Simulation summary

Sr2FeCuO4 (space group Amm2) (1 + 1 superlattice) was studied in DFT (r2SCAN), where its V/N equals 15 Å³ per atom.
Within r2SCAN-L, TiB (space group Cmcm) is found to have a density of states within about 0.4 eV of the Fermi energy of 0.552 states/eV per atom.